C (Fd-3m), Y on C's site, charge 0, spin 1/2, about Cs symmetry, nucleus: C with 4 C at 1.50 to 1.56 Å, 2.16 Å from the atom with the most spin, mean of 2 alike
functional: DFT-HSE06
¹³C Fermi contact term a: 8.65 MHz
anisotropic ¹³C HFC A_aniso (A∥ = A_iso + 2A_aniso): 1.54 MHz
net spin within the atom's Voronoi cell: 0.009 electrons
net s-electron spin within the atom's projector augmented-wave sphere: 0.001 electrons
spin-up minus spin-down p occupation in the atom's PAW sphere: 0.004 electrons

reaction in which H2O2 in water oxidizes the indium–arsenic bond of the InAs model cluster In(OH)2(H2O)-AsH2, cluster-continuum, 1 added explicit waters, etchant at 1 M, stepwise oxidative path
functional: LC-ωPBE-D3(BJ)/SMD//B3LYP-D4
remark: this method missed its lab check; the change with temperature is unreliable; the metal has fewer neighbors than in many solids, so may react far more easily than its film; the metal may hold too few waters; ωB97M-V's barriers on metals are below measured ones
log10 of the pseudo-first-order Eyring rate constant per bond in s⁻¹ at 80 °C and 1 mol/L etchant: -8.5

adsorbate-free In2O3(111) (bixbyite), ligand transfer O* + COF2 → O-COF* + F*, which hands F to a top In atom (originally bonded to 5 O), 1.78 nm^2 surface supercell
functional: transition-state theory on ωB97M-V//r2SCAN+rVV10
remark: not checked against measurements; a barrierless path may exist; a higher saddle may lie on the way; the saddle covers only a later part of the step
log10 of the rate coefficient in s⁻¹ for crossing the activation barrier from the adsorbed state, 150 °C: 11.6
log10 of the rate coefficient in s⁻¹ for crossing the activation barrier from the adsorbed state, 250 °C: 11.9
log10 of the rate coefficient in s⁻¹ for crossing the activation barrier from the adsorbed state, 350 °C: 12.0

Si3H8* scission to SiH3SiH2SiH2* + H* over Ni-terminated δ-phase Ni2Si (100) (lattice axes b < a < c) carrying 2.9 preadsorbed CH2CHCH2 per nm², cell cross-section 1.05 nm^2
functional: harmonic transition-state theory on optB88-vdW//rev-vdW-DF2
remark: the same calculation in rev-vdW-DF2 missed its lab check on clean surfaces' barriers; the layer rearranges into a higher form than its reference, and a lower one may exist
log10 of the unblocked reaction probability per gas-surface encounter at 300 °C (no blocking by the layer): 0.0